Calculations on a threefold-coordinated Si atom (O_3≡Si•) near the interface of SiO$_2$ on Si(001) (model 3) (3.6 Å into the amorphous SiO2 from interface 2, total charge 0, reaction: Si• + NH3 → Si-NH2 + H) with r²SCAN+rVV10 (remark: one path at one site in one model; the bonds that change differ from those named; the products have a lower arrangement; not checked against measurements) yield an activation energy for the reverse reaction, E$_a$,r of 0.26 eV.

Calculations on N on O's site in α-SnO (P4/nmm) (charge -1, atom: Sn with 1 N at 2.17 Å and 3 O at 2.27 to 2.28 Å, 2.2 Å from the defect) with PBEsol ΔSCF on r²SCAN geometries (remark: such values missed their lab check, which had only other elements) yield a Sn 3d core-electron binding energy shift (ΔCEBE) relative to the pristine lattice of -0.49 eV.

Calculations on wurtzite AlN containing 4.17 at.% boron relative to total cations ((0001) thin film under -2% biaxial strain, one quasirandom Al$_{46}$B$_2$N$_{48}$ supercell) with r²SCAN+rVV10 (remark: not checked against measurements) yield a unit-cell edge length a of 3.021 Å and a unit-cell edge c of 4.993 Å.

With transition-state theory on HSE06-D3(BJ)//r²SCAN+rVV10, we obtain for the reaction O-H* + SiMe2(NMe2)2 → O-SiMe2(NMe2)* + HNMe2 (SiMe2(NMe2)2 = bis(dimethylamino)dimethylsilane) on hydroxylated m-ZrO$_2$($\bar{1}$11) with 4.5 bridging OH/nm² (in-plane cell area 1.33 nm², pressure of the gas 10 Pa) (remark: not checked against measurements) an Arrhenius-form activation energy for release of the gaseous product from the surface at 250 °C of 0.38 eV and a log10 of the first-order rate constant for desorption of the gaseous product in s⁻¹ at 250 °C of 12.6.